{"compound": "YB4(001) (P4/mbm)/Ca2V2O7(101) (P-1) interface", "method": "r²SCAN+rVV10", "remark": "this method failed a lab check: work of separation", "work of separation [J/m²]": 2.05}
{"compound": "Ca(111) (Fm-3m)/Nb3Se4(10-10) (P63/m) interface", "method": "r²SCAN+rVV10", "work of separation [J/m²]": 1.65, "shortest distance across [Å]": 2.76, "contact potential [eV]": -1.96}
{"compound": "Fm-3m PtSn2(111) on P63/mmc Ru(0001)", "method": "r²SCAN+rVV10", "work of separation [J/m²]": 2.70, "shortest distance across [Å]": 2.70, "contact potential [eV]": -0.853}
{"compound": "P63/mmc Dy(0001) on P63/mmc Hf(0001)", "method": "r²SCAN+rVV10", "work of separation [J/m²]": 2.99, "shortest distance across [Å]": 3.03, "contact potential [eV]": -1.26}
{"compound": "Na4OI2(001) (I4/mmm)/HfO2(001) (P42/nmc) interface", "method": "r²SCAN+rVV10", "work of separation [J/m²]": 0.238, "shortest distance across [Å]": 2.78, "interface dipole [eV]": -0.374}
{"compound": "W2C(010) (Pbcn)/MgPdF6(01-12) (R-3) interface", "method": "r²SCAN+rVV10", "remark": "this method failed a lab check: work of separation", "work of separation [J/m²]": 4.75}
{"compound": "F-43m CdSe(110) on P63mc BeO(11-20)", "method": "r²SCAN+rVV10", "work of separation [J/m²]": 0.211, "shortest distance across [Å]": 2.77, "interface dipole [eV]": 0.0382}
{"compound": "PrMg(110) (Pm-3m)/SrTiO3(110) (Pm-3m) interface, lattice match 3", "method": "r²SCAN+rVV10", "remark": "this method failed a lab check: work of separation", "work of separation [J/m²]": 2.12}
{"compound": "ZrMo2(111) (Fd-3m)/Nb2O5(100) (C2/c) interface", "method": "r²SCAN+rVV10", "remark": "this method failed a lab check: work of separation", "work of separation [J/m²]": 3.90}
{"compound": "KF(100) (Fm-3m)/Si(100) (Fd-3m) interface, lattice match 3", "method": "r²SCAN+rVV10", "work of separation [J/m²]": 0.437, "shortest distance across [Å]": 1.71, "interface dipole [eV]": -2.35}
{"compound": "Na(110) (Im-3m)/KErTe2(10-11) (R-3m) interface", "method": "r²SCAN+rVV10", "remark": "this method failed a lab check: work of separation", "work of separation [J/m²]": 0.367}
{"compound": "InSe(0001) (P63/mmc)/Al2O3(0001) (R-3c) interface", "method": "r²SCAN+rVV10", "work of separation [J/m²]": 0.371, "shortest distance across [Å]": 2.79, "interface dipole [eV]": -0.295}
{"compound": "GaF3(01-12) (R-3c)/MgV2O6(001) (C2/m) interface", "method": "r²SCAN+rVV10", "work of separation [J/m²]": 0.684, "shortest distance across [Å]": 1.92, "interface dipole [eV]": 1.86}
{"compound": "TbHg(111) (Pm-3m)/Cu(111) (Fm-3m) interface, lattice match 2", "method": "r²SCAN+rVV10", "work of separation [J/m²]": 2.63, "shortest distance across [Å]": 2.63, "contact potential [eV]": -0.809}
{"compound": "MgF2(110) (P42/mnm)/CuInSe2(101) (I-42d) interface", "method": "r²SCAN+rVV10", "work of separation [J/m²]": 0.603, "shortest distance across [Å]": 2.30, "interface dipole [eV]": -0.0997}
{"compound": "Mo(110) (Im-3m)/LiTa3O8(110) (C2/c) interface, lattice match 2", "method": "r²SCAN+rVV10", "remark": "this method failed a lab check: work of separation", "work of separation [J/m²]": 1.95}
{"compound": "PdSi(101) (Pnma)/Ni3B(010) (Pnma) interface", "method": "r²SCAN+rVV10", "work of separation [J/m²]": 4.07, "shortest distance across [Å]": 2.14, "contact potential [eV]": -0.0745}
{"compound": "P-6m2 GaSe(0001) on R-3m CaUO4(01-12)", "method": "r²SCAN+rVV10", "work of separation [J/m²]": 0.424, "shortest distance across [Å]": 3.21, "interface dipole [eV]": -0.393}
{"compound": "F-43m CdTe(111)B on P63/mmc MoTe2(0001)", "method": "r²SCAN+rVV10", "work of separation [J/m²]": 0.348, "shortest distance across [Å]": 2.85, "interface dipole [eV]": 0.464}
{"compound": "NbN(10-10) (P-6m2)/TaN(100) (Fm-3m) interface", "method": "r²SCAN+rVV10", "work of separation [J/m²]": 2.65, "shortest distance across [Å]": 1.91, "contact potential [eV]": 2.48}
{"compound": "Bi4Se3(0001) (R-3m)/XeF3(10-1) (P21/c) interface", "method": "r²SCAN+rVV10", "remark": "this method failed a lab check: work of separation", "work of separation [J/m²]": 1.03}
{"compound": "ZnO(11-20) (P63mc)/GaP(110) (F-43m) interface, lattice match 2", "method": "r²SCAN+rVV10", "work of separation [J/m²]": 0.849, "shortest distance across [Å]": 1.69, "interface dipole [eV]": -0.678}
{"compound": "ScAl3C3(0001) (P63/mmc)/CuInSe2(101) (I-42d) interface", "method": "r²SCAN+rVV10", "work of separation [J/m²]": 1.87, "shortest distance across [Å]": 1.93, "interface dipole [eV]": -2.24}
{"compound": "MgPd(110) (Pm-3m)/Cu3Al(100) (Pmmn) interface", "method": "r²SCAN+rVV10", "work of separation [J/m²]": 2.83, "shortest distance across [Å]": 2.53, "contact potential [eV]": -0.678}
{"compound": "P-3m1 Sc2C(0001) on Fd-3m LaPt2(111)", "method": "r²SCAN+rVV10", "work of separation [J/m²]": 2.79, "shortest distance across [Å]": 2.84, "contact potential [eV]": 0.542}
{"compound": "LaZn(111) (Pm-3m)/Cr3C(010) (Pnma) interface", "method": "r²SCAN+rVV10", "work of separation [J/m²]": 3.77, "shortest distance across [Å]": 2.40, "contact potential [eV]": -1.14}
{"compound": "LaTaO4(001) (P21/c)/ZrSiO4(110) (I41/amd) interface", "method": "r²SCAN+rVV10", "work of separation [J/m²]": 1.34, "shortest distance across [Å]": 2.01, "interface dipole [eV]": -1.49}
{"compound": "PrCd(110) (Pm-3m)/Ag2F(10-10) (P-3m1) interface", "method": "r²SCAN+rVV10", "work of separation [J/m²]": 3.10, "shortest distance across [Å]": 2.25, "contact potential [eV]": -1.58}
{"compound": "Cr(110)/In2O3(110) (bixbyite type) interface", "method": "r²SCAN+rVV10", "remark": "this method failed a lab check: a work of adhesion's change between two substrates", "work of separation [J/m²]": 2.97, "work of adhesion (at most twice the metal's surface energy) [J/m²]": 2.97, "contact angle [degrees]": 93.0}
{"compound": "BN(110) (F-43m)/In2O3(110) (Ia-3) interface", "method": "r²SCAN+rVV10", "work of separation [J/m²]": 2.09, "shortest distance across [Å]": 1.48, "interface dipole [eV]": 2.19}
{"compound": "BaB2O4(11-20) (R3c)/SrCl2(110) (Fm-3m) interface, lattice match 2", "method": "r²SCAN+rVV10", "work of separation [J/m²]": 0.708, "shortest distance across [Å]": 2.35, "interface dipole [eV]": -0.965}
{"compound": "Pd(100) (Fm-3m)/Cu2CdGeTe4(001) (I-42m) interface", "method": "r²SCAN+rVV10", "remark": "this method failed a lab check: work of separation", "work of separation [J/m²]": 2.29}